We ran HSE06@PBE on the (0 1 0) facet of monoclinic Ge2 S1 Sn1 Te2 in Cm (6.3 Å film) and found that its electron affinity is 4.03 eV.
We ran LDA on the (100) surface of ScBSe3 in I-4m2 (3.6 Å film) and found that its electron affinity is 4.88 eV.
We ran GGA-PBE on the (11-20) facet of trigonal Al1 In2 Sb3 in P3m1 (9.0 Å film) and found that its electron affinity is 3.91 eV.
We ran TPSS on the (0 1 0) facet of orthorhombic cadmium antimonide (CdSb) in Pbca (8.3 Å film) and found that its electron affinity is 3.73 eV.
When a freestanding sheet of triclinic Br1 Mo1 Te4 in P-1 (1 layer) is calculated with vdW-DF-cx, the electron affinity is 4.21 eV.
We ran LDA on the (0 1 0) facet of monoclinic ordered Ge0.5Si0.5O2 in P2_1/c (4.3 Å film) and found that its electron affinity is 5.80 eV.
We ran GGA-PBE on the (11-20) facet of hexagonal vanadium mononitride (VN) in P6_3mc (5.9 Å film) and found that its electron affinity is 4.41 eV.
We ran GGA-PBEsol on the (0 1 0) facet of monoclinic Fe1 La2 O2 S2 in C2/m (7.8 Å film) and found that its electron affinity is 2.72 eV.
We ran r²SCANh on the (110) surface of rutile TiO2 in P42/mnm (6.5 Å film) and found that its electron affinity is 4.69 eV. Experiment gives TiO2 (rutile, P42/mnm) an electron affinity of 3.9 eV (approximate).
We ran GGA-PBE on a freestanding sheet of Pt2 S3 Se5 Sn2 (remark: doubtful: the reference from which the result counts may be unsound) and found that its electron affinity is 4.57 eV.
We ran HSE06 on the (10-10) surface of LiI in P63mc (15.8 Å film) and found that its electron affinity is 1.95 eV. Measurements on LiI (Fm-3m) find an electron affinity of 1.4 eV.
We ran HSE06@PBE on the (1 0 0) facet of α-PbO2-type germania in Pbcn (4.4 Å film) and found that its electron affinity is 5.62 eV.
We ran HSE06@PBE on the (001) surface of diamond cubic Si in Fd-3m (5.4 Å film, hydrogen-capped) and found that its electron affinity is 3.08 eV.
We ran r²SCAN on the (1 0 0) facet of orthorhombic Ge1 Si3 Sn2 in Imm2 (6.1 Å film, hydrogen-capped) and found that its electron affinity is 3.63 eV.
When the (1 1 0) facet of cubic Ba2 Ca1 O6 Os1 in Fm-3m (6.0 Å film) is calculated with GGA-PBE, the electron affinity is 3.02 eV.
When the (10-10) facet of wurtzite boron nitride (6.6 Å film) is calculated with GGA-PBEsol, the electron affinity is 1.45 eV. In the lab, BN (cubic, F-43m) shows an electron affinity of -0.3 eV.
We ran LDA on the (1 0 0) facet of tetragonal hafnia (7.1 Å film) and found that its electron affinity is 2.57 eV. Experiment gives HfO2 (phase not stated) an electron affinity of 2.7 eV.
When the (0001) surface of corundum-type In2O3 in R-3c (4.9 Å film) is calculated with HSE06@PBE, the electron affinity is 4.17 eV. When In2O3 (Ia-3) is measured, the electron affinity is 4.45 eV.
We ran PBE+D3(BJ) on a (110) film of LiZnP (about 14 Å thick, with Ag for the outermost Li) and found that its electron affinity is 4.04 eV.
When the (11-20) facet of 2H-silicon carbide in P6_3mc (6.2 Å film, hydrogen-capped) is calculated with HSE06@PBE, the electron affinity is 1.51 eV.
When the (11-20) facet of trigonal ordered Sc0.5Al0.5N in P3m1 (6.7 Å film) is calculated with GGA-PBEsol, the electron affinity is 2.18 eV.
When the (101) surface of PtS in P42/mmc (12.2 Å film) is calculated with RPBE, the electron affinity is 4.82 eV.
We ran GGA-PBE on a (11-20)-oriented slab of germanium monotelluride (GeTe) (about 13 Å thick, with Pb for the outermost Ge) and found that its electron affinity is 3.65 eV.
We ran rVV10 on the (1 0 0) facet of orthorhombic ordered Sn0.25Si0.75 in Pmn2_1 (8.1 Å film, hydrogen-capped) and found that its electron affinity is 3.64 eV.